Crystal	Space group	Case	Functional	Remark	Result
SrBa2Zn2Ga2	R-3m	-	PET-OMat-S (machine-learned potential)	-	energy of formation -0.30 eV per atom
Cu1 Pd2 Sn4	R-3m	at 2 GPa	DFT (LDA)	-	density of states within about 0.2 eV of the Fermi level 0.365 states/eV per atom
Ca1 Mn1 P2 V1	I-4m2	-	r²SCAN+SOC	doubtful	density of states within about 0.2 eV of the Fermi level 0.470 states/eV per atom; largest spin moment on one atom 3.061 μB; largest orbital moment on one atom, in size 0.019 μB
Ga5 In1 P3 Sb3	P3m1	-	hybrid DFT (HSE06)	-	bulk modulus 62 GPa
N6 Nb2 Ti1 Zr3	C2/m	-	DFT (PBEsol)	-	bulk modulus 290 GPa
Co3 Mo1	P6_3/mmc	in the unit cell of MoRh3	vdW-DF-C09	-	net moment 0.31 μB per atom
Cd3 S2 Sn2 Te3	C2/m	in the unit cell of Sn2Ge3S2Te3	DFT (PBEsol)	-	lowest optical phonon at the zone centre (negative if imaginary) 30.34 cm⁻¹
B2 Nb1 W1	Amm2	-	vdW-DF3-opt1	-	energy of formation -0.61 eV per atom
FeMn4	I4/m	-	DFT (PBEsol)	not the ground state; doubtful	elastic constant C33 441.4 GPa; elastic constant C44 203.6 GPa; Poisson's ratio (Hill average) 0.291; longitudinal speed of sound in a polycrystal 7.598 km/s; transverse speed of sound in a polycrystal 4.127 km/s; elastic Debye temperature 631.0 K
tungsten digermanide	I4/mmm	-	DFT (LDA)	-	lowest optical phonon at the zone centre (negative if imaginary) 173.5 cm⁻¹
NiP2O6	C2/m	on the lattice of NiV2O6	DFT (PBEsol)	-	net moment 0.22 μB per atom
Al1 Na1 S2	R-3m	-	MS-B86bl	-	hole mass (harmonic mean over directions) 0.779 m_e
Ba1 Mg3 O5 Sr1	Imm2	-	DFT (PBEsol)	doubtful: the cell and its end members may not have kept one structure	energy of mixing from Sr2Mg3O5 and Ba2Mg3O5 in the Immm structure 9.901 meV/atom
Cd1 Mg3 Se4	P-43m	-	r²SCAN+rVV10	-	energy of mixing from MgSe and CdSe in the F-43m structure 0.838 meV/atom
SrMg2TeO6	R-3	at 7.5 GPa	DFT (PBEsol)	without LO-TO splitting	top optical phonon 767 cm⁻¹
P1 Te1 Ti1	Immm	-	WC	-	density of states within about 0.2 eV of the Fermi level 0.123 states/eV per atom